First-principles data

Ti2MoSn (Cmcm); r2SCAN+SOC; density of electronic states g(E) within roughly 0.2 eV on either side of the Fermi level: 0.392 states/eV per atom
AuCu (Pm-3m, no. 221); hybrid DFT (HSE06); density of electronic states g(E) within roughly 0.2 eV on either side of the Fermi level: 0.236 states/eV per atom; Fermi velocity averaged over the Fermi surface: 15.20 10⁵ m/s